Computed values

Au<sub>8</sub>CuSn<sub>2</sub> (space group C2/m, #12) by SG4 => near-Fermi-level density of states (DOS, window half-width ≈ 0.4 eV) 0.331 states/eV per atom
Cd<sub>4</sub>ZnSTe<sub>4</sub> (space group Cm, #8) by DFT-HSE06 => theoretical largest energy gap near the Fermi level 1.470 eV, theoretical ε(lowest unoccupied) − ε(highest occupied) 1.470 eV
VCr<sub>5</sub>W<sub>2</sub> (space group C2, #5) by DFT-PBEsol (remark: doubtful: it relaxed to a cell whose proportions differ from the given one's by over 8%) => near-Fermi-level density of states (DOS, window half-width ≈ 0.4 eV) 0.641 states/eV per atom, ΔE<sub>mix</sub> vs. Immm V<sub>3</sub>W and Immm Cr<sub>3</sub>W -37.55 meV/atom
Mg5Zn (space group Pmmm), Ag substituting for Zn, 1 in 12 by DFT-PBEsol => substitutional energy -0.41 eV
As2PTe3 (space group Cm) by r2SCAN+D3(BJ) => volumetric mass density 5.973 g cm⁻³, mean distance to the closest neighbouring atom 2.635 Å, a-axis length 46.67 Å, b lattice parameter 3.954 Å, c lattice constant 6.848 Å, β (conventional cell) 97.19 deg
BaRa2Al3Si3H3 (space group R3) by DFT-PBEsol => atomic volume 21.2 Å³ per atom
BaSrCdAs<sub>2</sub>(100) surface (space group Cmc2<sub>1</sub>, #36), 9.0 Å film by DFT-HSE06 => theoretical minimum direct band gap 1.091 eV
La<sub>2</sub>ZnGa<sub>2</sub> (space group C2/m, #12) by DFT-PBEsol => lowest ω<sub>opt</sub>(Γ) (< 0 if imaginary) 45.08 cm^-1